DFT results

When In₃Rh₂La₃(010) surface (space group C2/m, monoclinic) (d_slab = 11.9 Å) is calculated with HSEsol, the WF is 3.46 eV.
We ran DFT-r2SCAN on Rh₂MgSi(001) surface (space group Cmcm, orthorhombic) (d_slab = 14.0 Å) and found that its WF is 3.95 eV.
When RuHf₂Ge₂(100) surface (space group P4/mbm, tetragonal) (d_slab = 12.8 Å) is calculated with MS-PBEl, the WF is 3.98 eV.
We ran DFT-HSE06 on the (100) surface plane of ruthenia (RuO₂) (space group C2/m, monoclinic) (d_slab = 20.7 Å) and found that its WF is 6.05 eV. Experimentally, RuO2 (P42/mnm) has a work function of 5.1 eV.
When Al₂Sc(101̄0) surface (space group P6₃/mmc, hexagonal) (d_slab = 9.2 Å) is calculated with DFT-HSE06, the WF is 3.64 eV.
We ran DFT-PBEsol on Ag₃AuY₂(110) surface (space group P4mm, tetragonal) (d_slab = 10.4 Å) and found that its WF is 3.70 eV.
We ran DFT-r2SCAN on the (110) surface of Y2PtAg (space group P4/mmm) (5.0 Å film) and found that its WF is 3.09 eV.
When NbZr₂HfN₄(110) surface (space group P4/mmm, tetragonal) (d_slab = 11.2 Å) is calculated with HSE03, the WF is 2.23 eV.
When Al₃Mo₂V₂(0001) surface (space group R3̄m, rhombohedral) (d_slab = 12.3 Å) is calculated with SCAN+rVV10, the WF is 4.45 eV.
When the (10-10) surface of Sc6WSb2 (space group P-62m) (19.6 Å film) is calculated with DFT-r2SCAN, the WF is 3.08 eV.
When the (100) surface of YbCuAs2 (space group P4/nmm) (9.7 Å film) is calculated with HSEsol, the WF is 4.52 eV.
We ran DFT-HSE06 on MoV(110) surface (space group Fd3̄m, cubic) (d_slab = 8.6 Å) and found that its WF is 4.70 eV.